Calculated properties

bare Ru(0001) slab, reaction Ru(tmm)(CO)3 → Ru(tmm)(CO)2* + CO* (Ru(tmm)(CO)3 = tricarbonyl(trimethylenemethane)ruthenium) at a full inhibitor layer of butylphosphonic acid (bound by BuPO3H2 → PC4H10O3* + ½ H2; 5.7 per nm²), 1.57 nm² supercell by rev-vdW-DF2//r2SCAN+rVV10 (remark: not checked against measurements; a structure isn't fully relaxed; a surface atom is drawn up, over an unknown barrier; from a constrained structure, not a true saddle; other bonds change too; the reference layer relaxed to a lower form) => E_TS relative to the separated reactants 5.53 eV, activation energy E_a referenced to the adsorbed state 5.86 eV, change in transition-state energy due to the inhibitor (inhibited − uninhibited, most favorable site on each) 8.87 eV
InGaZnO4 quenched into the amorphous state at 270 K ps⁻¹, In atom (bonded to 5 O; 3.03 Å from the defect) at an O vacancy holding one H (charge -1; as H on metal; the missing O was bonded to 1 In, 1 Ga and 2 Zn; nearest metals Zn at 1.8 Å, In at 2.0 Å, Ga at 2.2 Å, Zn at 2.3 Å and In at 3.4 Å) by HSE06 on r2SCAN geometries (remark: such values missed their lab check, which had only other elements; a learned potential made the glass; it may ionize in a larger cell; metals trap two of the electrons, and in HSE06 such forms are almost never as stable as charge +1; includes a lasting rearrangement of the glass; the sign means little, as η is near 1) => ¹¹⁵In quadrupolar coupling constant C_Q 174 MHz
fluorinated monoclinic HfO2(-111), with 18.3 F per nm², ligand transfer F* + SiCl4 → Cl* + SiFCl3, which hands Cl to a top Hf atom (originally bonded to 5 F and 3 O), 1.31 nm² cell by transition-state theory on RPBE//r2SCAN+rVV10 (remark: r2SCAN+rVV10 missed its lab check on barriers; the starting site has a lower form; the surface is metastable, as it has a lower form) => log10 of the rate per vacant site in s⁻¹ for barrier crossing from the gas phase, 1 Torr and 150 °C -23.9, log10 of the rate per vacant site in s⁻¹ for barrier crossing from the gas phase, 1 Torr and 250 °C -19.3, log10 of the rate per vacant site in s⁻¹ for barrier crossing from the gas phase, 1 Torr and 350 °C -16.1
antipolar o-Hf0.5Zr0.5O2 (100) film (Pbca, freestanding, 6 cation layers thick), 1 H2O adsorbed on each side of the slab per 27 Å² cell, Hf and Zr on alternating planes, indexed to a 10.0 × 5.2 × 5.1 Å bulk cell by r2SCAN+rVV10 (remark: not checked against measurements; sensitive to the arrangement of H) => absolute vacuum-level difference between the two surfaces 0.00 eV, IP − IP_bare (each from the bulk valence band edge and averaged over both faces) -0.87 eV